| Compound | System | Functional | Remark | Result |
|---|---|---|---|---|
| aqueous cleavage of the Si-O bond of Si(OH)3-OCH3 (a cluster model of deposited SiO2) by HF with H3O⁺ | explicit solvation by 3 extra waters, 1 molar etchant in preassociated form, associative channel | LC-ωPBE-D3(BJ)/SMD//B3LYP-D4 | this method missed its lab check; the change with temperature is unreliable | log10 of the pseudo-first-order Eyring rate constant per bond in s⁻¹ at 80 °C and 1 mol/L preassociated etchant 2.3 |
| adlayer of Cp on Mo(321) | simulation cell of 1.11 nm² in the surface plane | rev-vdW-DF2 | - | surface work function at 0.9 adsorbates/nm² 3.99 eV; q_Bader per adsorbate (average, 0.9 nm⁻²) -0.51 e; surface work function at 1.8 adsorbates/nm² 3.66 eV; q_Bader per adsorbate (average, 1.8 nm⁻²) -0.57 e; surface work function at 2.7 adsorbates/nm² 3.48 eV; q_Bader per adsorbate (average, 2.7 nm⁻²) -0.56 e |
| bare (111) face of copper | reaction Hf(NMe2)4 → C8H23HfN4* + H* (by C-H scission; Hf(NMe2)4 = tetrakis(dimethylamido)hafnium) at a full inhibitor layer of CF3COOH (bound by CF3COOH → C2O2F3* + ½ H2; 6.1 per nm²), less one molecule per cell,, A = 1.48 nm², P = 10 Pa | transition-state theory on rev-vdW-DF2//r²SCAN+rVV10 | not checked against measurements; assumes that the H is carried off; with estimated vibrations | common logarithm of the net per-site reaction rate in s⁻¹ at 150 °C, competition from other reactions ignored -3.1; common logarithm of the net per-site reaction rate in s⁻¹ at 250 °C, competition from other reactions ignored -3.5; common logarithm of the net per-site reaction rate in s⁻¹ at 350 °C, competition from other reactions ignored -3.8 |
| pair of bare W(110) and, as its reference, amorphous SiO2 with 4.1 OH/nm² | initial uptake of tricarbonyl(trimethylenemethane)ruthenium after the inhibitor acetylacetone (enol) (100 Pa; a full layer wherever it stays), gas-phase precursor at a pressure of 10 Pa | transition-state theory on r²SCAN+rVV10 (no better than guessing on published processes) | this method missed its lab check on sticking probabilities; first steps on ideal surfaces, not a film's selectivity; one patch of a glass that a learned potential made; the limits are for a further step that takes 1 s or no time; the reference surface relaxed to a lower form; the slab has a lower form; this approach missed its lab check on selectivity; uptake on W(110) is rough | lower bound on the uptake rate on W(110) relative to that on SiO2 at 250 °C, as log10 -19.8; lower bound on the uptake rate on W(110) relative to that on SiO2 at 350 °C, as log10 -17.3; upper bound of log_10(r_W(110)/r_SiO2), r = uptake rate, at 250 °C -18.3; upper bound of log_10(r_W(110)/r_SiO2), r = uptake rate, at 350 °C -14.0 |
| substrate-free HfO2 film with a thickness of 8 cation layers, cut parallel to the (101) plane of the polar Pca21 crystal | bulk polarization along c, 1×2 supercell, F⁻ bound to the positive termination and F in place of O on the negative one, 1 of each per 73 Å² cell | one-shot HSE06 on r²SCAN+rVV10 orbitals and geometries | not checked against measurements | bulk energy of the parent phase with respect to monoclinic P21/c bulk 71.9 meV per cation; Δ(E_vac − E_VBM) relative to the bare film (bulk VBM, mean of the two faces) 0.39 eV |
| dissociation of adsorbed CH3CH into CH3C* and H* on Si-terminated Mo5Si3(110) | - | harmonic transition-state theory on optB88-vdW//rev-vdW-DF2 | the same calculation in rev-vdW-DF2 missed its lab check on barriers | log10(k_f/s⁻¹) at 200 °C 7.6; log10(k_f/s⁻¹) at 300 °C 8.6; log10(k_f/s⁻¹) at 400 °C 9.2; 300 °C reverse rate constant per site at unit coverages, log10(k/s⁻¹) 4.7 |
| wurtzite Al0.67Sc0.33N doped with 50% Ga on the cation sites | zero stress, one Ga24Sc16Al8N48 special quasirandom structure (SQS) | r²SCAN+rVV10 | - | static dielectric tensor component ε_11 = ε_22 at constant strain (3 ∥ c) 10.33; κ_33 (static, fixed strain) 12.99 |
| Si3Ge (P-4m2) with Sn on 4.17% of the Si sites (1.5×10²¹ cm⁻³) | ordered alloy, periodic array of neutral dopants, site beside 2 Si and 2 Ge, at the undoped r2SCAN lattice, site symmetry mm2, no spin-orbit coupling | HSE06 on r²SCAN geometries | not checked against measurements; another form is close in energy, and other methods may prefer it | shift of the valence band maximum on doping, referenced to the host atomic cores 0.066 eV; remaining spectral weight at the top of the valence band 96 %; Sn contribution to the valence band maximum 6.9 %; change in CBM energy due to doping, with the host atom cores as reference -0.008 eV; fraction of spectral weight preserved at the conduction band edge 98 %; proportion of the CBM wavefunction residing on Sn 3.2 % |
| substitutional Ba on the Al site at the 180° domain wall lying in the (10-10) plane of wurtzite AlN | IDB*-type inversion domain wall (zigzag), defect in the -1 charge state, areal defect density 1/93 Å⁻² | r²SCAN on r²SCAN+rVV10 geometries | not checked against measurements; uncorrected for its images' field, which can attract the wall | magnitude of the defect energy difference between the two domains 0.000 eV |
| hydrogen-passivated Si(100)-2×1 surface with one hydrogen atom on each dimer atom | etch step (*Si)2(*SiH)SiF + HF(g) + H2O(g) → (*Si)2SiF2 + *SiH2 + H2O(g) (HF breaking the Si-Si dimer bond, with H2O as the proton's relay; biaxially strained by +2%), periodic slab with a lateral area of 1.23 nm² | r²SCAN+rVV10 | the saddle covers only part of the step | lower limit for the imaginary reaction-coordinate frequency of the activated complex 365 1/cm |
| H-covered Ge(110) | reaction SiCl4(g) + H* → SiCl3* + HCl(g) (exchange with a surface group; the two bonds swap partners) at a surface Ge atom, 1.36 nm² cell | r²SCAN+rVV10 | not checked against measurements | precursor-state adsorption energy before reaction (negative = bound) -0.29 eV; reaction energy from separated reactants to separated products 0.57 eV |
| the gas-phase dissociative electron attachment e⁻ + Me-amd → CH3NCCH3⁻ + NMe | parent molecule: the neutral radical of the N,N'-dimethylacetamidinato ligand | r²SCAN-D4//ωB97X-D3(BJ) | not checked against measurements | minimum energy thermochemically required for the reaction at 0 K 2.91 eV |